- (001) cubic Co$_4$InO$_8$ surface (F$\bar{4}$3m, No. 216), t$_{film}$ = 8.1 Å: r2SCAN density of states within about 0.2 eV of the Fermi level 0.368 states/eV per atom, spin polarisation near the Fermi level -81.16 %, largest spin moment on one atom 0.379 μB
- (100) orthorhombic Zr$_2$BN surface (Cmcm, No. 63), t$_{film}$ = 8.3 Å: HISS density of states within about 0.2 eV of the Fermi level 0.311 states/eV per atom
- Pd2InAl, (110) film, about 9 Å thick: HSE06 density of states within about 0.2 eV of the Fermi level 0.280 states/eV per atom
- (110) tetragonal La$_2$AsSb surface (P4/mmm, No. 123), t$_{film}$ = 18.9 Å: r2SCAN density of states within about 0.2 eV of the Fermi level 0.053 states/eV per atom
- (010) orthorhombic Ti$_2$TaRu$_3$ surface (Cmmm, No. 65), t$_{film}$ = 13.0 Å: PBEsol density of states within about 0.2 eV of the Fermi level 0.629 states/eV per atom
- (110) tetragonal Ta$_5$W$_4$Pd surface (P4/mmm, No. 123), t$_{film}$ = 9.1 Å: HSE06 density of states within about 0.2 eV of the Fermi level 0.551 states/eV per atom
- (010) triclinic Ti$_2$TaNb$_3$ surface (P$\bar{1}$, No. 2), t$_{film}$ = 10.7 Å: PBEsol density of states within about 0.2 eV of the Fermi level 1.457 states/eV per atom
- tetragonal Co$_4$Pt$_5$Cu (P4/mmm, No. 123): r2SCAN+rVV10 density of states within about 0.2 eV of the Fermi level 0.698 states/eV per atom, spin polarisation near the Fermi level -56.59 %, largest spin moment on one atom 2.192 μB
- trigonal BaSrAg$_2$Zn$_2$ (P$\bar{3}$m1, No. 164): PBEsol density of states within about 0.2 eV of the Fermi level 0.624 states/eV per atom, shear modulus (Hill average) 12.16 GPa, Young's modulus (Hill average) 32.98 GPa, elastic constant C11 67.68 GPa, elastic constant C12 44.45 GPa, elastic constant C13 29.44 GPa
- Au3AgSn2 (Cmcm), (100) surface, 12.0 Å film: HSE12s density of states within about 0.2 eV of the Fermi level 0.250 states/eV per atom
- Hf5Co4Zn (P4/mmm): PBEsol density of states within about 0.2 eV of the Fermi level 0.827 states/eV per atom, spin polarisation near the Fermi level -8.71 %, shear modulus (Hill average) 50.81 GPa, Young's modulus (Hill average) 137.3 GPa, elastic constant C11 225.9 GPa, elastic constant C12 139.7 GPa
- (100) tetragonal Zr$_2$InAl surface (I$\bar{4}$m2, No. 119), t$_{film}$ = 4.1 Å: TM density of states within about 0.2 eV of the Fermi level 0.775 states/eV per atom
- (010) orthorhombic Cu$_2$SnS$_3$ surface (Imm2, No. 44), t$_{film}$ = 22.8 Å: PBEsol density of states within about 0.2 eV of the Fermi level 0.060 states/eV per atom
- (11$\bar{2}$0) rhombohedral TiCoSi$_4$ surface (R$\bar{3}$m, No. 166), t$_{film}$ = 3.6 Å: PBEsol density of states within about 0.2 eV of the Fermi level 0.540 states/eV per atom
- (100) tetragonal HfTiZnGa surface (I$\bar{4}$m2, No. 119), t$_{film}$ = 8.2 Å: PBEsol density of states within about 0.2 eV of the Fermi level 1.042 states/eV per atom
- (010) orthorhombic TaPd$_2$ surface (Immm, No. 71), t$_{film}$ = 3.8 Å: r2SCAN+SOC density of states within about 0.2 eV of the Fermi level 0.977 states/eV per atom
- BaPdGeSi2 (I4mm): HSE06 density of states within about 0.2 eV of the Fermi level 0.310 states/eV per atom
- (0001) hexagonal ZrPt$_3$ surface, t$_{film}$ = 11.5 Å: r2SCAN density of states within about 0.2 eV of the Fermi level 0.476 states/eV per atom
- (11$\bar{2}$0) trigonal Fe$_5$Si surface (P$\bar{3}$m1, No. 164), t$_{film}$ = 7.9 Å: PBEsol density of states within about 0.2 eV of the Fermi level 0.883 states/eV per atom, spin polarisation near the Fermi level -19.06 %, largest spin moment on one atom 2.483 μB
- ScCu4P2 (R-3m), (11-20) surface, 5.9 Å film: LDA density of states within about 0.2 eV of the Fermi level 0.444 states/eV per atom
- (101) tetragonal Ta$_5$Rh$_4$Pt surface (P4/mmm, No. 123), t$_{film}$ = 11.2 Å: BEEF-vdW density of states within about 0.2 eV of the Fermi level 0.813 states/eV per atom
- tetragonal WRhPt (I4mm, No. 107): r2SCAN+rVV10 density of states within about 0.2 eV of the Fermi level 0.706 states/eV per atom, mean Fermi velocity 5.317 10⁵ m/s
- ScNiSn, (100)-oriented slab, thickness ~10 Å, Si replacing the outermost Sn atoms: HSE06 density of states within about 0.2 eV of the Fermi level 0.372 states/eV per atom
- orthorhombic HfZrN$_2$ (Pmmn, No. 59): PBEsol density of states within about 0.2 eV of the Fermi level 0.267 states/eV per atom, shear modulus (Hill average) 164.5 GPa, Young's modulus (Hill average) 410.5 GPa, Poisson's ratio (Hill average) 0.248, longitudinal speed of sound in a polycrystal 6.786 km/s, transverse speed of sound in a polycrystal 3.929 km/s
- HfZr2Rh2NiAl3 (Amm2), (010) surface, 6.1 Å film: vdW-DF3-opt1 (remark: doubtful) density of states within about 0.2 eV of the Fermi level 1.009 states/eV per atom
- α-MoB2 (P6/mmm): PBEsol density of states within about 0.2 eV of the Fermi level 0.482 states/eV per atom, mean Fermi velocity 6.539 10⁵ m/s
- NiSbTe (P213), (110) surface, 8.9 Å film: PBEsol density of states within about 0.2 eV of the Fermi level 0.467 states/eV per atom
- tetragonal Hf$_2$TiGe$_2$ (P4/mbm, No. 127): r2SCAN+SOC density of states within about 0.2 eV of the Fermi level 0.717 states/eV per atom
- tetragonal BaRuZnP (P4/nmm, No. 129): BEEF-vdW density of states within about 0.2 eV of the Fermi level 0.459 states/eV per atom
- trigonal Al$_4$N$_2$PAs (P3m1, No. 156): HSE06 density of states within about 0.2 eV of the Fermi level 0.019 states/eV per atom
- (100) tetragonal NaLi$_2$CrO$_4$ surface (I$\bar{4}$2m, No. 121), t$_{film}$ = 7.5 Å: r2SCAN density of states within about 0.2 eV of the Fermi level 0.311 states/eV per atom, spin polarisation near the Fermi level 100 %, largest spin moment on one atom 1.191 μB
- RhPdAgIn (F-43m), (110) surface, 4.5 Å film: r2SCAN density of states within about 0.2 eV of the Fermi level 0.539 states/eV per atom